* monoclinic Li2Al(CO3)(PO4) (P21/m): r2SCAN nearest neighbours (C–O) 1.25 Å, nearest neighbours (P–O) 1.52 Å, nearest neighbours (Al–O) 1.83 Å, nearest neighbours (Li–O) 1.96 Å
* Ni13ZnGe8 (P3121): r2SCAN nearest neighbours (Ni–Ge) 2.31 Å, nearest neighbours (Ni–Zn) 2.50 Å
* orthorhombic Fe2NiGe2 (Pmma): r2SCAN nearest neighbours (Fe–Ge) 2.37 Å, nearest neighbours (Fe–Fe) 2.48 Å, nearest neighbours (Ni–Ni) 2.48 Å
* orthorhombic RbLa2AgS4 (Cmcm): r2SCAN+rVV10 nearest neighbours (Ag–S) 2.53 Å, nearest neighbours (La–S) 2.87 Å, nearest neighbours (Rb–S) 3.26 Å
* rhombohedral CsScS2 (R-3m): r2SCAN+rVV10 nearest neighbours (Sc–S) 2.62 Å, nearest neighbours (Cs–S) 3.41 Å
* orthorhombic GeS (Amm2): r2SCAN+rVV10 nearest neighbours (Ge–S) 2.37 Å
* monoclinic TlAgGeSe3 (P21/m): r2SCAN+rVV10 nearest neighbours (Ge–Se) 2.33 Å, nearest neighbours (Ag–Se) 2.61 Å, nearest neighbours (Tl–Se) 3.13 Å
* AgBiSnTe3 (P21/m): r2SCAN+rVV10 nearest neighbours (Ag–Te) 2.81 Å, nearest neighbours (Bi–Te) 3.02 Å, nearest neighbours (Sn–Te) 3.14 Å
* Sr2Cu4Ge3Si (P-4m2): r2SCAN nearest neighbours (Cu–Ge) 2.46 Å, nearest neighbours (Cu–Si) 2.46 Å, nearest neighbours (Sr–Ge) 3.23 Å
* monoclinic Na3Ce2InS6 (C2/m): r2SCAN nearest neighbours (In–S) 2.68 Å, nearest neighbours (Ce–S) 2.85 Å, nearest neighbours (Na–S) 2.89 Å
* orthorhombic CaMgAuAl (Amm2): r2SCAN nearest neighbours (Au–Al) 2.67 Å, nearest neighbours (Mg–Au) 2.70 Å, nearest neighbours (Ca–Au) 2.89 Å
* orthorhombic Au4In3Si (Pmm2): r2SCAN nearest neighbours (Au–Si) 2.56 Å, nearest neighbours (Au–In) 2.70 Å
* Ba2SrNbO6 (C2/m): r2SCAN nearest neighbours (Nb–O) 1.99 Å, nearest neighbours (Sr–O) 2.44 Å, nearest neighbours (Ba–O) 2.68 Å
* monoclinic In5Ga2Sn4 (P2/m): r2SCAN nearest neighbours (Ga–Ga) 2.83 Å, nearest neighbours (Ga–Sn) 3.05 Å, nearest neighbours (In–In) 3.16 Å
* TlIn2PuI6 (R3): r2SCAN+U nearest neighbours (Pu–I) 3.10 Å, nearest neighbours (In–I) 3.45 Å, nearest neighbours (Tl–I) 3.46 Å
* hexagonal Zr2CoP2 (P63/mmc): r2SCAN nearest neighbours (Co–P) 2.21 Å, nearest neighbours (Zr–P) 2.63 Å